{"formula": "nitrogen interstitial at the coincident-site interface joining RuAl(110) to the Ti-terminated TiN(111) face", "case": "1.64 nm² of interface per solute atom, surface cell ratio 13:21, relative rotation 11.3°, residual TiN strain 1.7% / -1.2%", "xc": "RPBE", "remark": "not checked against measurements; an idealized interface, with no sites tried inside the TiN", "lowest segregation energy relative to an interstitial site in bulk RuAl (negative = favored) [eV]": -2.19}
{"formula": "interstitial C at the Σ3 (112)[1-10] symmetric tilt grain boundary in CsCl-type RuAl", "case": "most stable interstitial site, one solute atom per 0.87 nm²", "xc": "r²SCAN", "remark": "not checked against measurements; the host has moments that may be an artifact", "segregation energy from the RuAl lattice interior, interstitial reference site (negative = stable segregation) [eV]": -1.39}